DFT results

m-HfO₂, vacant Hf lattice site, charge state -4, free-carrier scattering neglected, defect concentration 1 × 10²⁰ cm⁻³, directionally averaged by PBEsol (partly with r2SCAN force constants) + T-matrix and Boltzmann transport (remark: the same calculation in r2SCAN missed its lab check on dopants that give free carriers; the defect's scattering is probably a little low; the change in the bonds probably reaches beyond the atoms calculated; the host's anharmonic force constants fit less well than usual; a lower structure may have been missed; this charge state may not be the stable one) → κ_L reduction at 300 K 38 %, 1/κ_defective − 1/κ_pristine at 300 K 46 m K/kW
α-Ga₂O₃ (space group R-3c, #167), Sb on the Ga site (Sb_Ga), neutral defects, 1 × 10²⁰ cm⁻³, directionally averaged by r2SCAN + T-matrix and Boltzmann transport (remark: this method missed its lab check) → κ_L reduction at 300 K 14 %, 1/κ_defective − 1/κ_pristine at 300 K 10 m K/kW
sapphire (Al₂O₃), Sn on the Al site (Sn_Al), charge state -1, free-carrier scattering neglected, defect concentration 1 × 10²⁰ cm⁻³, directionally averaged by HSE06 (partly with r2SCAN force constants) + T-matrix and Boltzmann transport (remark: the same calculation in r2SCAN missed its lab check on dopants that give free carriers; the defect's scattering is probably a little low; may not be converged in the phonon mesh) → κ_L reduction at 300 K 32 %, 1/κ_defective − 1/κ_pristine at 300 K 13 m K/kW
wurtzite AlN (space group P63mc), C on N's site, neutral, 1 unpaired electron, 1e20 defects/cm³, averaged over directions by HSE06 (partly with r2SCAN force constants) + T-matrix and Boltzmann transport (remark: the same calculation in r2SCAN missed its lab check; leaves out scattering by the defect's spin or reorientation; from a small supercell, whose images affect the defect strongly) → κ_L reduction at 300 K 55 %, 1/κ_defective − 1/κ_pristine at 300 K 3.6 m K/kW